Simulation summary

* Pt2Si in I4/mmm, 0.2 at.% excess Si: PBEsol + transition-state theory with r2SCAN vibrations (remark: the same calculation in r2SCAN missed its lab check on diffusion in compounds; a lower path may exist) Ea of Pt net-transport diffusivity (not tracer) at 300 °C, ⊥ c 0.87 eV, log10 D of Pt (D in cm²/s, net transport, not tracer) at 100 °C, perpendicular to the c axis -18.1, log10 D of Pt (D in cm²/s, net transport, not tracer) at 300 °C, perpendicular to the c axis -14.0, log10 D of Pt (D in cm²/s, net transport, not tracer) at 400 °C, perpendicular to the c axis -12.9
* PtAl in P213, 0.2 at.% excess Pt: PBEsol + transition-state theory with r2SCAN vibrations (remark: the same calculation in r2SCAN missed its lab check on diffusion in compounds; a lower path may exist) activation energy for net-transport (not tracer) diffusion of Pt at 300 °C 2.03 eV, log₁₀ of the Pt diffusivity for net mass transport (not the tracer diffusivity) in cm²/s at 100 °C -32.1, log₁₀ of the Pt diffusivity for net mass transport (not the tracer diffusivity) in cm²/s at 300 °C -22.6, log₁₀ of the Pt diffusivity for net mass transport (not the tracer diffusivity) in cm²/s at 400 °C -19.9
* Pt2Al3 in P-3m1, no. 164, 0.2 at% Al above stoichiometry: PBEsol + transition-state theory with r2SCAN vibrations (remark: the same calculation in r2SCAN missed its lab check on diffusion in compounds; a lower path may exist) activation energy for net-transport (non-tracer) diffusion of Pt along the c axis at 300 °C 3.51 eV, lg D of Pt parallel to c at 100 °C, mass-transport diffusivity rather than tracer diffusivity, D in cm² s⁻¹ -49.1, lg D of Pt parallel to c at 300 °C, mass-transport diffusivity rather than tracer diffusivity, D in cm² s⁻¹ -32.5, lg D of Pt parallel to c at 400 °C, mass-transport diffusivity rather than tracer diffusivity, D in cm² s⁻¹ -27.9
* platinum dialuminide (PtAl2) in Fm-3m, no. 225, 0.2 at% Pt above stoichiometry: RPBE + transition-state theory with r2SCAN vibrations (remark: the same calculation in r2SCAN missed its lab check on diffusion in compounds; a lower path may exist) activation energy for net-transport (not tracer) diffusion of Pt at 300 °C 2.35 eV, log₁₀ of the Pt diffusivity for net mass transport (not the tracer diffusivity) in cm²/s at 100 °C -35.0, log₁₀ of the Pt diffusivity for net mass transport (not the tracer diffusivity) in cm²/s at 300 °C -23.9, log₁₀ of the Pt diffusivity for net mass transport (not the tracer diffusivity) in cm²/s at 400 °C -20.9